Calculated properties

Q: What does r2SCAN+rVV10 with HSE06 band edges give for a Ge dopant on an As site (Ge_As) in anorpiment (arsenic trisulfide) (site 2i at 0.06 0.14 0.33, in the growth that favours it most)?
A: The formation energy with Fermi level in mid gap is 0.76 eV.

Task: estimate the r2SCAN with HSE06 band edges result for antisite Al on the Si sublattice (Al_Si) in sillimanite (Al2SiO5) (in the growth that favours it most).
Answer: formation energy with Fermi level in mid gap 0.23 eV

Q: What does r2SCAN with HSE06 band edges give for antisite Sc on the Ta sublattice (Sc_Ta) in cubic double perovskite Ba2ScTaO6 (in the growth that favours it most) (remark: further charges may be stable)?
A: The formation energy with Fermi level in mid gap is -1.30 eV.

Q: What does r2SCAN with HSE06 band edges give for a Mg dopant on a Bi site (Mg_Bi) in ε-bismuth oxide in Pccn (in the growth that favours it most)?
A: The formation energy with Fermi level in mid gap is 1.50 eV.

Task: estimate the r2SCAN with HSE06 band edges result for a Sn dopant on a Bi site (Sn_Bi) in Zr2Pt2GaBi in I-42d (in the growth that favours it most).
Answer: formation energy with Fermi level in mid gap 0.03 eV

Q: What does r2SCAN+rVV10 with HSE06 band edges give for a Si dopant on an Al site (Si_Al) in Ag2Al2Te3S in C2 (in the growth that favours it most)?
A: The formation energy with Fermi level in mid gap is 0.81 eV.

Q: What does r2SCAN+rVV10 with HSE06 band edges give for a Zn dopant on a Ga site (Zn_Ga) in gallium(III) telluride in Cc (site 4a at 0 0.09 0, in the growth that favours it most)?
A: The formation energy with Fermi level in mid gap is 0.12 eV.

Q: What does r2SCAN with HSE06 band edges give for a vacant H site (Va_H) in In(SeO3)(OH) in P-1 (site 2i at 0.16 0.24 0.39, in the growth that favours it most)?
A: The formation energy with Fermi level in mid gap is 1.30 eV.